Calculated properties

HSE06 gives aluminum on the yttrium site next to aluminum on the yttrium site in cubic yttrium oxide (charge +1, spin 1/2, on the Y site with 6 O at a mean 2.28 Å and the Y site with 6 O at a mean 2.28 Å, about C1 symmetry, nucleus: Y with 6 O at 2.24 to 2.34 Å, 3.83 Å from the atom with the most spin) (remark: a lower, rearranged state exists; the isotropic part lacks core polarization) a ⁸⁹Y principal hyperfine coupling constant (smallest in magnitude) of 0.98 MHz, a ⁸⁹Y hyperfine A-tensor eigenvalue of second-largest magnitude of 1.02 MHz and an yttrium-89 principal hyperfine coupling of greatest magnitude of 1.08 MHz.